DFT results

r²SCAN predicts that a (11-20)-oriented surface of Ag3 Al2 Cu2 (R3m, rhombohedral) (film thickness 7.0 Å) has a mean distance to the nearest neighbour of 2.587 Å, a distance between the film's outermost nuclei of 5.728 Å and a shortest distance between two atoms of 2.407 Å.
r²SCAN predicts that a (010)-oriented surface of Co2 La1 Y1 (Amm2, orthorhombic) (film thickness 10.0 Å) has a mean distance to the nearest neighbour of 2.446 Å, a distance between the film's outermost nuclei of 8.468 Å and a shortest distance between two atoms of 2.159 Å.
r²SCAN gives a (11-20)-oriented surface of O6 Sb1 Te1 Tl1 (P312, trigonal) (film thickness 10.6 Å) a mean distance to the nearest neighbour of 1.992 Å, a distance between the film's outermost nuclei of 10.61 Å and a shortest distance between two atoms of 1.792 Å.
HSE predicts that a (010)-oriented surface of ordered Ga0.8Al0.2P0.8Sb0.2 (Cm, monoclinic) (film thickness 3.9 Å) has a mean distance to the nearest neighbour of 2.322 Å, a distance between the film's outermost nuclei of 3.374 Å and a shortest distance between two atoms of 2.285 Å.